Calculated properties

1. dissociative attachment process e + RhOBr → Br + RhO⁻ in the gas phase: ωB97M-V//ωB97X-D3(BJ) (remark: not checked against measurements) thermochemical threshold energy at 0 K 1.44 eV
2. the reaction AlF* → Al* + F* on Mo(321): RPBE//rev-vdW-DF2 (remark: this method puts whole depositions too far uphill) reaction energy (each species adsorbed separately) -0.07 eV
3. clean W(110) surface, Si atom (in SiH; bonded to H, and to 3 W of the surface; one of 2 alike) of reacted Si2H6 (split into 2 × SiH3 (on W)), coverage 0.88 per nm²: r2SCAN on r2SCAN+rVV10 geometries (remark: other products may be lower) Bader charge of Si (ground state) 1.13 e, Bader charge of Si (with the core hole, counting its charge) 0.15 e, adsorbate's gain of Bader electrons with the core hole (which overstates the charge transfer) 1.64
4. Lu$_{5}$Si$_{3}$C (P6$_{3}$/mcm, no. 193), r2SCAN structure: PBEsol + Boltzmann transport with a constant mean free path (remark: the same calculation in r2SCAN missed its lab check; so anisotropic that a polycrystal's value can lie far from the mean) apparent carrier density from the size of the mean Hall coefficient at 295 K 2.20 ×10²² cm⁻³, Hall mobility at 295 K per nm of mean free path 1.13 cm²/(V s)
5. Cl-terminated Si$_{0.5}$Ge$_{0.5}$(100)-(2×1) with one Cl per dimer atom, etch step (*Ge)2(*SiCl)GeCl + HCl(g) → (*Ge)2GeCl2 + *SiHCl (HCl breaking the Ge-Si dimer bond), at the Ge that starts bonded to Cl at 2.16, Ge at 2.44, Ge at 2.45 and Si at 2.47 Å, whose 2.47 Å bond breaks, 1.22 nm² cell: rev-vdW-DF2//r2SCAN+rVV10 (remark: r2SCAN+rVV10 missed its lab check on barriers; one random arrangement of the alloy) activation barrier (from the adsorbed state) 1.49 eV, transition-state energy (relative to the separated reactants) 1.33 eV, reverse barrier 1.21 eV, overall barrier (largest rise from any state to a later one) 1.49 eV
6. quartz (SiO$_{2}$) (P3$_{2}$21, no. 154), Si self-interstitial, charge +1, spin 1/2, about C1 symmetry, nucleus: O with 2 Si at 1.59 to 1.60 Å, part of the defect, 3.18 Å from the atom with the most spin: HSE06 (remark: the state is in doubt) net p spin on the atom (in its PAW sphere) 0.009 electrons
7. C_Ni in δ-Ni$_{2}$Si(100) (Ni-terminated, 3.8 Å below the surface), axes b < a < c, C relaxes off the site: BEEF-vdW on rescaled rev-vdW-DF2 geometries (remark: the same calculation in rev-vdW-DF2 missed its lab check on pure metals; the clean slab may be magnetic) substitution energy (C taken from gaseous CH4 minus 2 H2, Ni returned to ferromagnetic solid Ni) 4.24 eV
8. fivefold-coordinated site on the α-AlF$_{3}$ (01$\bar{1}$2) surface, reaction Al(Me2amd)2* + F* + H(Me2amd)(g) → Al(Me2amd)3* + HF(g) (Me2amd = N,N'-dimethylacetamidinate) at a top Al atom (originally bonded to 5 F), 1.92 nm² cell: RPBE//r2SCAN+rVV10 (remark: not checked against measurements; a state may be metastable) reaction energy of the ligand's uptake 2.22 eV
9. underdense amorphous InGaZnO$_{4}$ of density 5.53 g/cm³, In atom (with a share of the trapped electrons; neighbours O at 2.14, 2.23 and 2.25 Å; nearest metal Zn at 2.67 Å; 2.87 Å from the defect) at an O vacancy holding one H (charge -1; as H on metal; the missing O was bonded to 1 In, 1 Ga and 1 Zn; nearest metals Zn at 1.8 Å, In at 2.4 Å, Ga at 2.8 Å, In at 2.9 Å and Zn at 3.0 Å): r2SCAN ΔSCF (remark: not checked against measurements; a learned potential made the glass; metals trap two of the electrons, and in HSE06 such forms are almost never as stable as charge +1; includes a lasting rearrangement of the glass; without the cell's charged background, about 0.2 eV higher per unit of positive charge) core-level In 3d binding-energy shift (relative to its element's mean in the defect-free film) -0.53 eV
10. gas-phase reaction SeH(OMe) → SeH2 + HCHO: ωB97M(2)//ωB97M-V (remark: not checked against measurements) activation enthalpy at 298 K (one step) 266.5 kJ/mol
11. overlayer of CH on the Si-terminated hexagonal MoSi$_{2}$(10$\bar{1}$1) surface, 1.07 nm² cell: r2SCAN+rVV10//rev-vdW-DF2 (remark: not checked against measurements; at best metastable in rev-vdW-DF2; lies above a mixture of thinner and denser layers in rev-vdW-DF2) mean formation energy per adsorbate (11.2 per nm², against CH4(g) and H2(g)) 1.49 eV
12. reaction of HCl with Si(OH)$_{2}$F–OSiH$_{3}$ (model compound for SiO$_{2}$) that cleaves the Si–O linkage in aqueous solution, 3 further explicit waters, etchant at 1 mol/L, its parts already together, direct path with no adduct: r2SCAN-D4/SMD//B3LYP-D4 (remark: this method missed its lab check; the change with temperature is unreliable) log10 of the Eyring rate per bond in s⁻¹ (80 °C, 1 mol/L of preassociated etchant) -2.1
13. wurtzite BeO, O-site vacancy adjacent to H in an interstitial position, charge -1, atom: Be with 1 H at 1.36 Å and 3 O at 1.70 to 1.81 Å, 1.4 Å from the defect: PBEsol ΔSCF on r2SCAN geometries (remark: such values missed their lab check, which had only other elements) core-level Be 1s binding-energy shift (relative to the perfect crystal) -1.33 eV
14. a-In–Ga–Zn–O with cation ratio In:Ga:Zn = 2:1:2, O atom (neighbours Zn at 1.90 Å (which has 4 O), Zn at 2.05 Å (4 O), In at 2.14 Å (6 O); 2.98 Å from the defect) at an O vacancy (charge +2; the missing O was bonded to 1 In, 1 Ga and 1 Zn; nearest metals Zn at 2.3 Å, Ga at 2.7 Å, In at 3.0 Å, In at 3.1 Å and Ga at 3.4 Å): HSE06 ΔSCF on r2SCAN geometries (remark: not checked against measurements; a learned potential made the glass; without the cell's charged background, about 0.2 eV higher per unit of positive charge) core-level O 1s binding-energy shift (relative to its element's mean in the defect-free film) -0.76 eV
15. Ga-Zn-O in the amorphous phase (Ga:Zn at. ratio 1:1), O atom (neighbours Ga at 1.84 Å (which has 3 O), Ga at 1.98 Å (5 O), Zn at 1.98 Å (4 O); 2.78 Å from the defect) at an O vacancy holding one H (charge 0; as H on metal; the missing O was bonded to 2 Ga and 1 Zn; nearest metals Ga at 1.6 Å, Ga at 2.0 Å, Zn at 2.2 Å, Ga at 3.3 Å and Ga at 3.5 Å): r2SCAN (remark: a learned potential made the glass; it may ionize in a larger cell; this form is never the stable one in HSE06) net s spin on the atom (in its PAW sphere) 0.008 electrons, net p spin on the atom (in its PAW sphere) 0.060 electrons
16. surface-bound SiFN(CH$_{3}$)$_{2}$ on silicon-terminated TaSi$_{2}$(10$\bar{1}$2): rev-vdW-DF2 shortest bond from adsorbate N to surface Si 1.95 Å, shortest bond from adsorbate Si to surface Si 2.49 Å, shortest bond from adsorbate Si to surface Ta 2.61 Å, longest C-N bond length within the adsorbate 1.49 Å, N-Si bond length within the adsorbate 1.91 Å, Si-F bond length within the adsorbate 1.64 Å
17. nitrogen incorporated in place of oxygen in an amorphous oxide of In, Ga and Zn in the atomic ratio 1:2:1, at an O site originally bonded to Ga at 1.88 Å, Ga at 1.93 Å, Ga at 1.98 Å, Fermi level at the conduction band minimum, against ½N2 and ½O2: HSE06 (remark: a learned potential made the glass; not checked against measurements, and a related check on crystals missed; one site in one model; includes a lasting rearrangement of the glass) formation energy (charge -1) 3.45 eV
18. AlMe2Cl adsorbed on Si(100)-(2×1), with one Cl on each dimer atom, coverage 0.85 per nm², intact: HSE06-D3//r2SCAN+rVV10 (remark: not checked against measurements; at best metastable, as a reacted form is lower in r2SCAN+rVV10) adsorption energy (against half a free [AlMe2Cl]2 molecule) 0.24 eV
19. H$_{2}$ adsorbed on O-precovered Rh(111) with 7.9 O atoms per nm², 1.01 nm² cell: r2SCAN+rVV10//rev-vdW-DF2 (remark: the same calculation in rev-vdW-DF2 missed its lab check on clean surfaces; it may split as it lands; the slab's lower magnetic state isn't used; it binds differently on the clean surface) change in adsorption energy from the clean surface (positive if weaker) 0.57 eV
20. a-In–Ga–Zn–O with cation ratio In:Ga:Zn = 1:1:2, In atom (bonded to 6 O; 2.87 Å from the defect) at interstitial H (charge +1; as a hydroxyl; nearest metals Zn at 2.3 Å, Zn at 2.5 Å, Ga at 2.5 Å, In at 2.9 Å and Ga at 3.0 Å): r2SCAN (remark: not checked against measurements; a learned potential made the glass; without the cell's charged background, about 0.2 eV higher per unit of positive charge; with the core hole its sign may differ) initial-state In 1s binding-energy shift (relative to its element's mean in the defect-free film) -0.36 eV, initial-state In 1s binding-energy shift (relative to the same atom without the defect) 0.30 eV
21. alpha-quartz GeO$_{2}$ (P3$_{1}$21, no. 152), Ge-site Ga: DD-RSH-CAM distance from the Ga atom to its nearest neighbour, O (charge +3) 1.74 Å, displacement of the Ga atom from the lattice site (charge +3) 2.05 Å, distance from the Ga atom to its nearest neighbour, O (charge 0) 1.76 Å, displacement of the Ga atom from the lattice site (charge 0) 0.26 Å, distance from the Ga atom to its nearest neighbour, O (charge -1) 1.80 Å, displacement of the Ga atom from the lattice site (charge -1) 0.06 Å
22. gaseous HfI(NMe2)⁻, doublet, anion of: (dimethylamido)iodohafnium: ωB97X-D3(BJ) Hirshfeld charge on the Hf atom -0.17 e, Hirshfeld charge on the I atom -0.43 e, Hirshfeld charge on the dimethylamido ligand -0.40 e, Hirshfeld spin population on the Hf atom 0.97, Hirshfeld spin population on the I atom 0.01, Hirshfeld spin population on the dimethylamido ligand 0.02
23. the aqueous conversion of [Mn(C4H4O6)(H2O)3] (octahedral, sextet, ligand bound by 1 alcohol OH and 2 carboxyl O, protonated at alcohol O and coordinated alcohol O) to [Mn(C4H4O6)(H2O)4] (octahedral, sextet, ligand bound by 2 carboxyl O, protonated at alcohol O ×2), balanced by liquid water; ligand, in any protonation state: L-tartrate: r2SCAN-D4/SMD//B3LYP-D4 with no outer waters (remark: not checked against measurements) standard Gibbs energy change at 25 °C 0.6 kJ/mol
24. Ni at the Cu(111)/β-Si$_{3}$N$_{4}$(0001) coincidence interface, one solute atom per 0.50 nm², matched at 9:1 surface cells, rotated by 0°, Si3N4 strained by -0.3% and -0.3%: RPBE (remark: not checked against measurements; an idealized interface, with no sites tried inside the Si3N4) segregation energy from a substitutional site in bulk Cu (negative if bound) (most stable site) -0.22 eV